DFT results

## C22H10F6 (P2_1/c)
r2SCAN+rVV10 results
electron density of states mass: 8.6 m_e
effective density of conduction states at 300 K: 6.4e+20 per cm³
distance to the next conduction band: 0.00 eV
hole mass: 2.9 m_e
hole density of states mass: 3.5 m_e
effective density of valence states at 300 K: 1.7e+20 per cm³

## Cs2URe3O12 (R-3m)
DFT-HSE06 results
calculated gap of one spin: 2.69 eV

## Ca2Ni2P (C2/c)
DFT-r2SCAN results
mean Bader basin volume (Ca): 13.9 Å³
mean Bader basin volume (Ni): 19.1 Å³
mean Bader basin volume (P): 23.3 Å³

## CaGa2Al4 (Cmmm)
DFT-r2SCAN results
states at the Fermi level per eV per atom of its element (Ca 3d): 0.28
states at the Fermi level per eV per atom of its element (Ga 4s): 0.058
states at the Fermi level per eV per atom of its element (Ga 4p): 0.36
states at the Fermi level per eV per atom of its element (Al 3p): 0.22